Computed values

crystal & symmetry & case & functional & remark & result \\
\hline
Sr$_{2}$RuGaN & P4/mmm, tetragonal & - & rev-vdW-DF2 & - & DOS within ~0.4 eV of E$_{F}$ 0.500 states/eV per atom \\
Ge3C & R-3m & (11-20) surface, 9.1 Å film & BEEF-vdW & doubtful: it includes the strain energy of another functional's geometry & γ$_{surf}$ 0.5 J/m2 \\